Simulation summary

[r2SCAN meta-GGA] bixbyite In2O3 (space group Ia-3, no. 206), point defect C_O: nearest-neighbor C-O distance (charge state +4) = 1.31 Å, Δr(C) from the lattice site, q = +4 = 2.03 Å
[DD-RSH-CAM] α-Al2O3 (space group R-3c, no. 167), point defect C_Al (remark: this charge state isn't settled): nearest-neighbor C-O distance (charge state -4) = 1.33 Å, Δr(C) from the lattice site, q = -4 = 1.69 Å, nearest-neighbor C-O distance (charge state -5) = 1.45 Å, Δr(C) from the lattice site, q = -5 = 1.76 Å
[DD-RSH-CAM] ordered Hf0.5Zr0.5O2 (space group P-1, no. 2), point defect C_Zr, chemically ordered alloy (remark: this charge state isn't settled): nearest-neighbor C-O distance (charge state +4) = 1.25 Å, Δr(C) from the lattice site, q = +4 = 1.48 Å, nearest-neighbor C-O distance (charge state +3) = 1.25 Å, Δr(C) from the lattice site, q = +3 = 1.42 Å, nearest-neighbor C-O distance (charge state 0) = 1.26 Å, Δr(C) from the lattice site, q = 0 = 1.32 Å
[DD-RSH-CAM] B-Ta2O5, point defect C_i: nearest-neighbor C-O distance (charge state +4) = 1.26 Å, nearest-neighbor C-O distance (charge state 0) = 1.22 Å, nearest-neighbor C-O distance (charge state -1) = 1.22 Å, nearest-neighbor C-O distance (charge state -2) = 1.47 Å
[HSE06 hybrid DFT] monoclinic ZrO2, point defect C_Zr (remark: this charge state isn't settled): nearest-neighbor C-O distance (charge state 0) = 1.27 Å, Δr(C) from the lattice site, q = 0 = 1.31 Å, nearest-neighbor C-O distance (charge state -2) = 1.33 Å, Δr(C) from the lattice site, q = -2 = 0.93 Å
[DD-RSH-CAM] alpha-quartz SiO2 (space group P3221), interstitial C: nearest-neighbor C-O distance (charge state +4) = 1.25 Å, nearest-neighbor C-O distance (charge state +2) = 1.09 Å, nearest-neighbor C-O distance (charge state 0) = 1.20 Å, nearest-neighbor C-O distance (charge state -1) = 1.32 Å, nearest-neighbor C-O distance (charge state -2) = 1.41 Å
[r2SCAN meta-GGA] Pb2ZrTiO6 (space group R3m), C on Pb's site, on the 3a site with 9 O neighbours at a mean 2.77 Å (remark: this charge state isn't settled): nearest-neighbor C-O distance (charge state +2) = 1.28 Å, Δr(C) from the lattice site, q = +2 = 1.57 Å, nearest-neighbor C-O distance (charge state 0) = 1.31 Å, Δr(C) from the lattice site, q = 0 = 1.63 Å, nearest-neighbor C-O distance (charge state -3) = 1.38 Å, Δr(C) from the lattice site, q = -3 = 2.36 Å
[HSE06 hybrid DFT] α-Ga2O3 (space group R-3c), C on Ga's site: nearest-neighbor C-O distance (charge state +1) = 1.29 Å, Δr(C) from the lattice site, q = +1 = 0.82 Å